DFT results

antiperovskite Sc3AlC [Pm-3m], Ga substituting for Al, 25% Ga by DFT (PBE) -> DOS within ~0.4 eV of EF 0.334 states/eV per atom
Hf4CN3 [Pm-3m], Zr substituting for Hf (next to 2 C and 4 N), 1 in 16 by r2SCAN meta-GGA -> DOS within ~0.4 eV of EF 0.269 states/eV per atom
Bi2Se [P-3m1] by revTPSS (remark: doubtful) -> DOS within ~0.4 eV of EF 0.539 states/eV per atom
tetragonal SrNbRu2Si2 [#99] by PW91 -> DOS within ~0.4 eV of EF 0.778 states/eV per atom
hexagonal NbWSe4 [#187], P substitutional on Se (next to 3 W), dopant: P, 6.25% by GFN1-xTB (tight binding) -> DOS within ~0.4 eV of EF 0.658 states/eV per atom
orthorhombic Nb4Zn3Al6Si3 [#25] by DFT (PBE) -> DOS within ~0.4 eV of EF 0.286 states/eV per atom
hexagonal Ti2Fe3Ga [#194] by DFT (PBE) (remark: doubtful) -> DOS within ~0.4 eV of EF 0.749 states/eV per atom, spin polarization P close to the Fermi level 6.83 %, maximum local spin moment 1.609 μB
V2NbC3 [P-3m1] by TPSS -> DOS within ~0.4 eV of EF 0.520 states/eV per atom
rhombohedral TiNbRu4Al2 [#166], Mo substitutional on Nb, sublattice concentration 1/4 by r2SCAN+SOC (remark: doubtful) -> DOS within ~0.4 eV of EF 0.368 states/eV per atom
cubic CaScPt4 [#216] by r2SCAN meta-GGA -> DOS within ~0.4 eV of EF 0.632 states/eV per atom
Th2Cu [I4/mcm] by DFT (PBEsol) -> DOS within ~0.4 eV of EF 1.137 states/eV per atom
Cu4SbAs [P4mm], neutral Sb vacancy, 24-atom cell by DFT (PBE) -> DOS within ~0.4 eV of EF 0.320 states/eV per atom
ThOs2Si2 [I4/mmm], Au substituting for Os, 1 in 10 by rVV10 -> DOS within ~0.4 eV of EF 0.434 states/eV per atom
CrB-type calcium monosilicide, Sb substitutional on Si, sublattice concentration 1/16 by r2SCAN meta-GGA -> DOS within ~0.4 eV of EF 0.386 states/eV per atom
monoclinic Si3CGe2 [#8], B substitutional on C (site 1 of 2), sublattice concentration 1/6 by GFN1-xTB (tight binding) -> DOS within ~0.4 eV of EF 0.114 states/eV per atom
tetragonal ordered InTe0.5Se0.5 [#123] by PBE+D3(BJ) -> DOS within ~0.4 eV of EF 0.392 states/eV per atom, energy of mixing ΔE_mix (reference states: InTe and InSe, both in space group Fm-3m) 24.76 meV per atom
rhombohedral Rb4Au7Sn2 [#166] by PBEsol+D3(BJ) -> DOS within ~0.4 eV of EF 0.257 states/eV per atom
monoclinic NbAsP [#8] by DFT-LDA -> DOS within ~0.4 eV of EF 0.154 states/eV per atom
KPb2 [Fd-3m], neutral Pb interstitial, 24-atom cell by DFT (PBEsol) (remark: doubtful) -> DOS within ~0.4 eV of EF 0.418 states/eV per atom
WSiC2 [P63mc], Cr substituting for W, 1 in 8 by optB86b-vdW -> DOS within ~0.4 eV of EF 0.429 states/eV per atom, spin polarization P close to the Fermi level 5.26 %, total spin magnetic moment of the cell 1.377 μB, maximum local spin moment 1.401 μB
tetragonal Cu2NI [#119] by PBE+D3(BJ) -> DOS within ~0.4 eV of EF 0.595 states/eV per atom
trigonal MgAl2 [#164], neutral interstitial Mg, cell size N_atoms = 24 by r2SCAN meta-GGA -> DOS within ~0.4 eV of EF 0.374 states/eV per atom
rhombohedral PbCdTe2 [#166], neutral Cd-on-Te antisite defect, cell size N_atoms = 28 by DFT (PBE) -> DOS within ~0.4 eV of EF 0.249 states/eV per atom
rhombohedral Si3C [#160], As substitutional on Si (next to 3 C), sublattice concentration 1/21 by DFT (PBEsol) -> DOS within ~0.4 eV of EF 0.170 states/eV per atom